Simulation summary

KTl, (11-20) film, about 11 Å thick, with Hg for the outermost Tl by DFT-PBEsol (remark: doubtful: the cells may differ in a second way, such as a distortion that only some of them made, so their differences needn't come from the stated change) → work function Φ 2.69 eV
SrAgSi (I-4m2), Zn substituting for Ag, 1 in 10 by DFT (r2SCAN) → cell parameter a 4.439 Å, lattice constant c 15.19 Å, mean distance between the dopant and its 3 nearest neighbours 2.517 Å, volumetric strain based on volume per atom -0.688 %
tetragonal Ba<sub>2</sub>Zn<sub>3</sub>Ga<sub>4</sub>Sn (P-4m2, no. 115) by DFT-PBEsol → mean density of states in a window of roughly ±0.4 eV centred on E<sub>F</sub> 0.360 states/eV per atom
monoclinic YPdAs<sub>2</sub> (C2/m, no. 12), neutral Y on the Pd site, 32 atoms/cell by DFT (r2SCAN) (remark: doubtful: the cells may differ in a second way, such as a distortion that only some of them made, so their differences needn't come from the stated change) → mean density of states in a window of roughly ±0.4 eV centred on E<sub>F</sub> 0.506 states/eV per atom
rhombohedral Ba<sub>2</sub>SrLu<sub>4</sub>O<sub>9</sub> (R3, no. 146) by DFT (r2SCAN) → cell volume per atom 15.9 Å³/atom
MgZn3Si4N8 (C2) by GW (G₀W₀@r2SCAN) → theoretical bandgap energy 4.66 eV
Ti2Mo2Rh (I4/mmm), (110) surface, 6.6 Å film by DFT-PBEsol → mean density of states in a window of roughly ±0.2 eV centred on E<sub>F</sub> 1.180 states/eV per atom
hexagonal Ca<sub>4</sub>OCl<sub>6</sub> (P6<sub>3</sub>mc, no. 186), substitutional F on the O site, 1/4 substitution by DFT-PBEsol (remark: doubtful: the moment doesn't fit the electron count, so bands are partly filled on this k-mesh) → net spin magnetization integrated over the cell 0.889 μB, largest atomic spin magnetic moment 0.072 μB
monoclinic TiPd<sub>2</sub>Au<sub>4</sub> (C2/m, no. 12), substitutional Mo on the Ti site, 1/4 substitution by optB88-vdW (remark: doubtful: it includes the strain energy of another functional's geometry) → energy of substitution 2.39 eV
rhombohedral CsCrSe<sub>2</sub> (R-3m, no. 166), (11-20) surface plane, film 7.7 angstroms in thickness by DFT (r2SCAN) → surface energy γ 0.37 J m-2
trigonal HfPd<sub>3</sub>Te<sub>7</sub>Se (P3m1, no. 156), substitutional P on the Te site (site 2 of 7), 1/21 substitution by PET-OMAD-S (machine-learned potential) (remark: doubtful: it includes the strain energy of another functional's geometry) → energy of substitution 0.60 eV
Ti2InGa (P4/mmm), neutral In vacancy, 32-atom cell, from the pure elements by DFT-PBEsol → formation enthalpy 2.07 eV